Task: estimate the PBEsol on HSE06 geometries result for Cu replacing Ga (CuGa) in monoclinic Ga2O3 (charge -1, spin 1/2, on the Ga site with 6 O at a mean 2.00 Å, about C1 symmetry, nucleus: Ga with 4 O at 1.82 to 1.88 Å, 3.32 Å from the atom with the most spin, mean of 2 alike).
Answer: e²qQ/h for ⁶⁹Ga 16.5 MHz and atomic spin population (Voronoi partitioning) 0.005 electrons

Q: What does PBEsol on HSE06 geometries give for an O–Sn defect pair (O_i–Sn_Ga) in monoclinic ZnGaInO4 (P2/m) (Ga and Zn ordered in rows, charge 0, spin 1/2, about C1 symmetry, nucleus: Ga with 5 O at 1.84 to 2.06 Å, 1.84 Å from the atom with the most spin) (remark: this charge is never the stable one)?
A: The e²qQ/h for ⁶⁹Ga is 12.0 MHz and the atomic spin population (Voronoi partitioning) is 0.001 electrons.

Task: estimate the PBEsol on HSE06 geometries result for a vacancy–Mg defect pair (VGa–MgGa) in GaN (charge -1, spin 3/2, about C1 symmetry, nucleus: Ga with 4 N at 1.89 to 1.97 Å, 1.89 Å from the atom with the most spin).
Answer: e²qQ/h for ⁶⁹Ga 14.5 MHz and atomic spin population (Voronoi partitioning) 0.000 electrons

Task: estimate the HSE06 result for Ga on Hf's site in HfZrO4 (Pc) (polar orthorhombic phase, Hf and Zr in alternate (001) planes, charge +1, spin 1, about C1 symmetry, nucleus: Ga with 5 O at 1.90 to 2.04 Å, part of the defect, 2.01 Å from the atom with the most spin) (remark: a lower, rearranged state exists).
Answer: e²qQ/h for ⁶⁹Ga -16.4 MHz, EFG asymmetry (V_xx − V_yy)/V_zz 0.84, atomic spin population (Voronoi partitioning) -0.010 electrons, s-projected spin magnetization within the atom's PAW sphere -0.006 electrons, spin-up minus spin-down p occupation in the atom's PAW sphere -0.010 electrons and integrated d spin density inside the atomic PAW sphere 0.001 electrons